DFT results

Calculations on the etch step (*Si)2(*SiCl)SiCl + HCl(g) → (*Si)2SiCl2 + *SiHCl (HCl breaking the Si-Si dimer bond; doped with P; P in place of a subsurface Si, two bonds from the site) on Si(100)-(2×1), with one Cl on each dimer atom (1.18 nm² cell) with r2SCAN+rVV10 (remark: a state is metallic, and so sensitive to the k-mesh) yield a ZPE(TS) − ZPE(adsorbed reactant) of -0.05 eV, a change in zero-point energy from the separated reactants to the transition state of -0.04 eV and a ΔZPE_ads (before reaction) of 0.01 eV.
With r2SCAN+rVV10, we obtain for the reaction Si2H6(g) + H* → SiH3* + SiH4(g) (exchange with a surface group; the molecule's Si atom gives one of its own H atoms to the leaving group, and takes the surface's) at a surface Si atom on H-covered Si(001)-(2×1) whose reaction site has one Ge atom directly underneath (periodic surface cell, 2.36 nm²) a zero-point correction to Ea from the adsorbed state of -0.04 eV, a ZPE correction to the apparent activation barrier, measured from the separated reactants of 0.00 eV, a ΔE_ZPE of adsorption, prior to reaction of 0.04 eV and a zero-point correction to ΔE_rxn, from the separated reactants to the separated products of -0.01 eV.
Calculations on the etch step (*O)2SiF2 + HCOOH(g) → (*O)SiF2(OCHO) + *OH (HCOOH breaking the Si-O back bond; once the site has reacted with 1 HF) on amorphous SiO2 with 4.1 OH per nm² (at the Si that starts bonded to F at 1.57, F at 1.58, O at 1.60 and O at 1.61 Å, whose 1.61 Å bond breaks, 1.45 nm² cell) with r2SCAN+rVV10 (remark: one patch of a glass that a learned potential made; one site of one small amorphous model; the surface is metastable, as it has a lower form) yield a ZPE(TS) − ZPE(adsorbed reactant) of -0.03 eV, a change in zero-point energy from the separated reactants to the transition state of 0.02 eV, a ΔZPE_ads (before reaction) of 0.05 eV and a ZPE(product) − ZPE(separated reactants) of 0.02 eV.
With r2SCAN+rVV10, we obtain for the etch step (*Ge)2(*GeCl)GeCl + H2O(g) → (*Ge)2GeCl(OH) + *GeHCl (H2O breaking the Ge-Ge dimer bond) on Ge(100)-(2×1), with one Cl on each dimer atom (1.28 nm² cell) a ZPE(TS) − ZPE(adsorbed reactant) of -0.12 eV, a change in zero-point energy from the separated reactants to the transition state of -0.05 eV, a ΔZPE_ads (before reaction) of 0.07 eV and a ZPE(product) − ZPE(separated reactants) of 0.00 eV.